[DLPNO-CCSD(T)/CBS//B3LYP-D4 plus ωB97M-V/SMD solvation] aqueous-phase reaction of OH⁻ with SiH2(OH)-SiF3 (Si cluster model) that breaks the Si-Si bond, microsolvated by 3 extra waters, 1 mol/L etchant, associative route (remark: this method missed its lab check): product-complex free energy at 25 °C, referenced to the free reactants = -114.4 kJ mol⁻¹
[DFT (LDA)] In-substituted wurtzite AlN (33.3% cation-site substitution), (0001) film, +3% epitaxial strain, one Al32In16N48 SQS supercell, single-domain state (remark: not checked against measurements): e33 = 1.93 C/m², e31 = -0.46 C/m², e15 = -0.25 C/m², effective piezoelectric stress coefficient e31,f of a clamped film = -1.21 C/m²
[rev-vdW-DF2 on r2SCAN+rVV10 geometries] a-Si3N4, reaction Si-N + H2S → Si-SH + H-N of one molecule with one Si-N bond, one typical bond, r = 1.81 Å, θ(Si–N–Si) = 114°/125° to it, nearest neighbors of attacked Si: 4 N, of leaving N: 3 Si (remark: barely checked against measurements; a learned potential made the glass; other bonds change too; probably about 0.2 eV too low, to judge by coupled cluster on molecules; the highest of 2 saddles; includes the molecule's move from another atom, where it may react more easily; a higher saddle may lie on the way): activation energy Ea from the lowest-energy pre-reaction state at the bond = 1.16 eV
[DFT-r2SCAN] amorphous InGaZnO4, O atom (bonded to 3 In and 1 Ga; 2.97 Å from the defect) at an O vacancy (charge 0; the missing O was bonded to 3 In and 1 Zn; nearest metals In at 1.3 Å, In at 2.1 Å, Zn at 2.2 Å, In at 2.9 Å and Ga at 3.0 Å) (remark: not checked against measurements; a learned potential made the glass; with the core hole its sign may differ): ΔEB(O 1s, initial state) with respect to the pristine-film O average = 0.29 eV, O 1s binding energy shift without final-state effects, relative to the same atom in the absence of the defect = 0.18 eV